First-principles data

compound	space group	system	method	remark	result
HP2-SiS$_{2}$	P2$_{1}$/c	copper atom occupying a silicon lattice site (Cu$_{Si}$) (site 2 of 3), substitution level 1/12	HISS	doubtful	total spin magnetic moment of the cell 1 μ_B; maximum site-projected spin moment 0.238 μ_B
cubic Y$_{2}$O$_{3}$	-	arsenic atom occupying an oxygen lattice site (As$_{O}$), substitution level 1/24	r2SCAN+D3(BJ)-ATM	-	total spin magnetic moment of the cell 1 μ_B; maximum site-projected spin moment 0.308 μ_B
CdZnO$_{2}$	R3m	nitrogen atom occupying an oxygen lattice site (N$_{O}$) (next to 3 Cd and 1 Zn), substitution level 1/16	optB86b-vdW	-	total spin magnetic moment of the cell 1.029 μ_B; maximum site-projected spin moment 0.437 μ_B
MgLa$_{2}$O$_{4}$	Cmce	copper atom occupying a magnesium lattice site (Cu$_{Mg}$), substitution level 1/4	r2SCAN	-	total spin magnetic moment of the cell 1 μ_B; maximum site-projected spin moment 0.666 μ_B
SiO$_{2}$	P1	cadmium atom occupying a silicon lattice site (Cd$_{Si}$) (site 2 of 4), substitution level 1/8	WC	-	total spin magnetic moment of the cell 2 μ_B; maximum site-projected spin moment 0.401 μ_B
CaWO$_{4}$	C2/c	antimony atom occupying a tungsten lattice site (Sb$_{W}$), substitution level 1/4	rSCAN	-	total spin magnetic moment of the cell 1 μ_B; maximum site-projected spin moment 0.207 μ_B
M-YTaO$_{4}$	C2/c	carbon atom occupying an oxygen lattice site (C$_{O}$) (3-fold site), doped with 12.5% carbon	PBEsol	-	total spin magnetic moment of the cell 2 μ_B
CdHgTe$_{2}$	I$\bar{4}$2d	lead atom occupying a cadmium lattice site (Pb$_{Cd}$), substitution level 1/8	PBEsol	doubtful	total spin magnetic moment of the cell 0.236 μ_B; maximum site-projected spin moment 0.036 μ_B
zinc-blende MgSe	F$\bar{4}$3m	hafnium atom occupying a magnesium lattice site (Hf$_{Mg}$), substitution level 1/27	r2SCAN	doubtful: the moment doesn't fit the electron count, so bands are partly filled on this k-mesh	total spin magnetic moment of the cell 1.813 μ_B; maximum site-projected spin moment 0.948 μ_B
GaAl$_{6}$N$_{7}$	Imm2	carbon atom occupying a nitrogen lattice site (C$_{N}$) (site 1 of 4), doped with 7.14% carbon	r2SCAN+SOC	-	total spin magnetic moment of the cell 0.998 μ_B; maximum site-projected spin moment 0.344 μ_B; maximum on-site orbital magnetic moment (absolute value) 0.000 μ_B
La2W2O9	P-1	Ba substituting for La (site 2 of 2), 1 in 4	r2SCAN	-	total spin magnetic moment of the cell 1 μ_B; maximum site-projected spin moment 0.532 μ_B
hexagonal perovskite Ba$_{3}$CaRu$_{2}$O$_{9}$	-	neutral interstitial nickel (Ni$_{i}$), supercell size: 30 atoms	r2SCAN+rVV10	not the ground state	total spin magnetic moment of the cell 6 μ_B; maximum site-projected spin moment 1.250 μ_B
wurtzite CdSe	P63mc	Cu substituting for Cd, 1 in 18	r2SCAN	-	total spin magnetic moment of the cell 0.920 μ_B; maximum site-projected spin moment 0.291 μ_B
hexagonal Ga2S3	P61	Cd substituting for Ga (site 2 of 2), 1 in 12	PBEsol	-	total spin magnetic moment of the cell 1 μ_B; maximum site-projected spin moment 0.335 μ_B
InGa$_{6}$P$_{7}$	R3m	neutral indium on the phosphorus site (In$_{P}$) (site 4 of 7), supercell size: 42 atoms	PBEsol	doubtful: the moment doesn't fit the electron count, so bands are partly filled on this k-mesh	total spin magnetic moment of the cell 0.889 μ_B; maximum site-projected spin moment 0.095 μ_B
ZnCr2SnO6	R3	neutral Cr vacancy (site 2 of 2), 40-atom cell	r2SCAN	-	total spin magnetic moment of the cell 18 μ_B; maximum site-projected spin moment 2.590 μ_B
K$_{6}$MnTe$_{4}$	P6$_{3}$mc	iron atom occupying a manganese lattice site (Fe$_{Mn}$), substitution level 1/4	r2SCAN+rVV10	-	total spin magnetic moment of the cell 19 μ_B; maximum site-projected spin moment 4.501 μ_B
Ca$_{3}$MnN$_{3}$	Cmcm	neutral nitrogen-site vacancy (V$_{N}$) (6-fold site), supercell size: 56 atoms	PBEsol	doubtful: the moment doesn't fit the electron count, so bands are partly filled on this k-mesh	total spin magnetic moment of the cell 1.201 μ_B; maximum site-projected spin moment 1.388 μ_B
MgZn$_{7}$S$_{7}$Te	P1	neutral zinc-site vacancy (V$_{Zn}$) (site 6 of 7), supercell size: 32 atoms	r2SCAN+D3(BJ)	doubtful: the moment doesn't fit the electron count, so bands are partly filled on this k-mesh	total spin magnetic moment of the cell 1.111 μ_B; maximum site-projected spin moment 0.332 μ_B
ScAlN$_{2}$	Pmc2$_{1}$	neutral nitrogen-site vacancy (V$_{N}$) (4-fold site), supercell size: 32 atoms	PBEsol	doubtful: the moment doesn't fit the electron count, so bands are partly filled on this k-mesh	total spin magnetic moment of the cell 0.778 μ_B; maximum site-projected spin moment 0.081 μ_B
Pd$_{9}$NiSn$_{2}$	P4/mmm	lead atom occupying a tin lattice site (Pb$_{Sn}$), substitution level 1/4	HISS	doubtful: the cells may be in different spin or electronic states, so their differences needn't come from the stated change	total spin magnetic moment of the cell 4.845 μ_B
BaTiO3	C2221	Sc substituting for Ti (site 2 of 2), 1 in 6	vdW-DF-C09	doubtful	total spin magnetic moment of the cell 0.000 μ_B; maximum site-projected spin moment 0.000 μ_B
thortveitite-type Sc$_{2}$Si$_{2}$O$_{7}$	-	tellurium atom occupying a scandium lattice site (Te$_{Sc}$), substitution level 1/8	r2SCAN	-	total spin magnetic moment of the cell 1 μ_B; maximum site-projected spin moment 0.295 μ_B
Cu$_{2}$ZnGaTe$_{4}$	I$\bar{4}$2m	iron atom occupying a zinc lattice site (Fe$_{Zn}$), substitution level 1/4	HSE06	-	total spin magnetic moment of the cell 4.352 μ_B; maximum site-projected spin moment 3.678 μ_B
Hf2Zr2VN5	R-3m	S substituting for N (next to 3 Hf and 3 Zr), 1 in 20	PBEsol	doubtful: two programs disagree under PBEsol	total spin magnetic moment of the cell 0.845 μ_B; maximum site-projected spin moment 1.199 μ_B
Hf$_{3}$Zr$_{2}$Se$_{10}$	-	neutral selenium-site vacancy (V$_{Se}$) (site 3 of 5) in a sheet, supercell size: 30 atoms	r2SCAN	doubtful: the moment doesn't fit the electron count, so bands are partly filled on this k-mesh	total spin magnetic moment of the cell 0.667 μ_B; maximum site-projected spin moment 0.069 μ_B
Fr2MoOCl5	I4mm	neutral Mo interstitial, 36-atom cell	SOGGA	-	total spin magnetic moment of the cell 5.999 μ_B; maximum site-projected spin moment 2.472 μ_B
Mg$_{2}$RuFeO$_{6}$	R3	neutral magnesium-site vacancy (V$_{Mg}$) (site 1 of 2), supercell size: 40 atoms	r2SCAN	doubtful: the moment doesn't fit the electron count, so bands are partly filled on this k-mesh	total spin magnetic moment of the cell 15.54 μ_B; maximum site-projected spin moment 3.818 μ_B
FeSO$_{4}$F	C2/c	bromine atom occupying an oxygen lattice site (Br$_{O}$) (site 1 of 2), substitution level 1/16	PBEsol	not the ground state	total spin magnetic moment of the cell 19 μ_B; maximum site-projected spin moment 3.868 μ_B
trirutile Ta$_{2}$VO$_{6}$	-	tellurium atom occupying a tantalum lattice site (Te$_{Ta}$), doped with 25% tellurium	PBEsol	not the ground state	total spin magnetic moment of the cell 5 μ_B; maximum site-projected spin moment 1.760 μ_B
Al$_{3}$B$_{5}$N$_{5}$P$_{3}$	P1	neutral phosphorus-site vacancy (V$_{P}$) (next to 4 B), supercell size: 32 atoms	TASK	-	total spin magnetic moment of the cell 1.001 μ_B; maximum site-projected spin moment 0.322 μ_B
GdBiO$_{3}$	Cm	neutral gadolinium-site vacancy (V$_{Gd}$), supercell size: 30 atoms	MS1	-	total spin magnetic moment of the cell 34 μ_B; maximum site-projected spin moment 6.819 μ_B